Computed values

cubic SrZrO₃ was studied in HSE06, where its theoretical bandgap equals 4.82 eV. SnGeSi₈ (R3m, #160) was studied in GFN1-xTB (tight binding) (remark: doubtful: the gap is so narrow that the bands may be crossed or inverted), where its theoretical bandgap equals 0.05 eV. Within HSE06@PBE, HfZrS₄ (C2/m, #12) (+1% biaxial strain in the (100) plane) is found to have a theoretical bandgap of 1.73 eV. Within PBE, Y₂InN₃ (P3̄m1, #164) (on the lattice of Sc2InN3) is found to have a theoretical bandgap of 1.10 eV. zinc-blende MgSe (F-43m) was studied in WC, where its theoretical bandgap equals 2.50 eV. As measured, MgSe (F-43m) has a band gap of 4.0 eV (zincblende). Within HSE06@PBE, In2AlAs3 (I-4m2) is found to have a theoretical bandgap of 0.98 eV. SnSi4C5 (I-4m2) (+3.6% shear strain between [100] and [001]) was studied in HSE06, where its theoretical bandgap equals 1.87 eV. MnFeCo₂ (P2/m, #10) (+2.4% biaxial strain in the (010) plane) was studied in r2SCAN, where its theoretical bandgap equals 0.00 eV. Li₂NbBiO₆ (R3, #146) (-0.8% uniaxial strain along [1-100]) was studied in HSE06@PBE, where its theoretical bandgap equals 2.94 eV. GdPd (Cmcm, #63) was studied in PBEsol, where its theoretical bandgap equals 0.00 eV. TaMo₃As₄ (Fmm2, #42) was studied in PBE, where its theoretical bandgap equals 0.00 eV. WO3 (P4/nmm) (+3% uniaxial strain along [110]) was studied in LDA, where its theoretical bandgap equals 0.46 eV. Measurements on unstrained WO3 (P21/c) find a band gap of 2.8 eV (approximate).